Calculated properties

Compound  Symmetry  Case  Theory  Remark  Ionization potential [eV]  lab value
AlInO3(10-10) surface  P63/mmc  film thickness 8.5 Å  DFT (PBE)  -  5.71  -
GeS3Se3Sn2  Cm  free-standing 2D crystal, layer count 1  r2SCAN+rVV10  doubtful  6.22  -
R8 Si(10-11) surface  -  film thickness: 19.6 Å, termination: H  HSEsol  -  4.32  -
MgTe  -  thin film exposing the (10-10) face, thickness t ≈ 12 Å  LAK  -  6.09  -
thortveitite-type As2Cd2O7(110) surface  -  film thickness 10.9 Å  DFT (PBEsol)  -  7.30  -
4H-S2Sn  P63mc  free-standing 2D crystal, 4-layer stack  rSCAN  -  7.06  S2Sn (P-3m1): ionisation energy 6.44 eV (single crystal, 300 K, slight surface contamination, possible band bending, XPS)
AsO4Sb  -  free-standing 2D crystal  DFT (PBEsol)  -  6.74  -
AuGaTe2(11-20) surface  P3m1  film thickness 4.4 Å  DFT (PBEsol)  -  5.22  -
ordered Hf0.5Zr0.5O2(100) surface  P21  film thickness 5.1 Å  DFT (PBE)  -  7.32  -
AgTlSe2  R3m  (11-20) surface, 4.3 Å film  DFT (PBEsol)  -  5.57  -
AsIn  -  thin film exposing the (110) face, approximately 9 Å thick, with P on the outermost As sites  DFT-LDA  -  5.28  -
ordered In0.5Ga0.5Bi(11-20) surface  P3m1  film thickness 9.4 Å  PBE+D3  -  4.35  -